Simulation summary

PET-OMAD-S+D3(BJ) (machine-learned potential) gives Se₅Te (C2) (under 3 GPa pressure) a volume of 22.2 Å³/atom.
GGA-PBE predicts that AsNb₆Si (Pm3̄) has a DOS within ~0.2 eV of EF of 0.976 states/eV per atom.
HSE predicts that a 2D sheet of Mo₃S₄Se₂ has a calculated VBM–CBM gap of 2.12 eV.
LDA predicts that GaScAlN3 (Imm2) has a calculated Eg^dir of 1.965 eV.
PBEsol+SOC predicts that In2O (Pn-3m) has a DOS within ~0.2 eV of EF of 0.525 states/eV per atom, a C11 of 76.10 GPa, a C12 of 48.80 GPa and a C44 of -9.99 GPa.
MS2 predicts that AlGaP₂ (P4̄m2) has a hole eff. mass (directional harmonic avg.) of 0.312 m0.
GGA-PBEsol predicts that a 2D sheet of arsenic telluride has an ionization energy of 4.73 eV.
GGA-PBE predicts that fcc gallium (remark: doubtful) has an energy per atom referenced to the Cmce structure of 4.44 meV atom⁻¹.
PET-OMat-S (machine-learned potential) gives Ba2LaIrO6 (R-3) (+1.2% biaxial strain in the (0001) plane) a volume of 16.3 Å³/atom.
SevenNet-0 (machine-learned potential) gives AlGaO₆Sc₂ (Cm) (remark: without LO-TO splitting) a highest-frequency Γ mode without LO–TO splitting of 733 cm-1.
MACE-MPA-0 (machine-learned potential) predicts that C₅Ta₂V₂W (R3̄m) has a bulk modulus of 346 GPa.
MEAM (force field) predicts that MnFe2Ni9 (P4/mmm) has a C44 of 103.8 GPa.